Simulation summary

According to r2SCAN on r2SCAN+rVV10 geometries, a surface Ru atom (bonded to 9 Ru, and to O of the adsorbate; 1.2 Å below the adsorbate-free surface's top heavy atom) beside intact adsorbed Si(OEt)4 on Ru(0001)-(2×2) with 0.25 ML of O in hcp sites (coverage 0.99 per nm²) has a net Bader charge of the ruthenium atom in the ground state of 0.11 e and a q_Bader(Ru) with the core hole (hole charge included) of -0.17 e.